DFT results

At the LDA level, Zr$_{3}$S$_{2}$Se$_{4}$ (P$\bar{3}$m1) shows a theoretical smallest direct gap of 0.611 eV.
At the GGA-PBEsol level, Sn3HfO8 (Cmmm) shows a theoretical smallest direct gap of 1.852 eV.
According to HSE, Na2LaBiS4 (P2/m) (+1.5% uniaxial strain along [100]) has a theoretical smallest direct gap of 2.858 eV.
At the HSE level, VAlO$_{4}$ (P2/c) shows a theoretical smallest direct gap of 2.881 eV.
At the TASK level, MoBr$_{6}$ (P$\bar{3}$1m) shows a theoretical smallest direct gap of 0.562 eV.
According to evGW0@r2SCAN, ScAs$_{3}$Se$_{6}$ (R3m) (cell parameters taken from ScSb$_{3}$Se$_{6}$) has a theoretical smallest direct gap of 1.104 eV.
According to HSE12, B$_{4}$PAsSb$_{2}$ (I$\bar{4}$2m) has a theoretical smallest direct gap of 1.581 eV.
According to HSE, PtK$_{2}$S$_{2}$ (Immm) (+3% (010) biaxial strain) has a theoretical smallest direct gap of 2.943 eV.